Computed values

crystal; symmetry; system; theory; density of electronic states g(E) within roughly 0.4 eV on either side of the Fermi level [states/eV per atom]
Cu₃CdAl₈; Cmmm, orthorhombic; -; DFT (PBE); 0.272
AgTa₂Sb₃; P4̄m2, tetragonal; neutral Sb vacancy defect (8-fold site), 24-atom cell; DFT (PBEsol); 0.654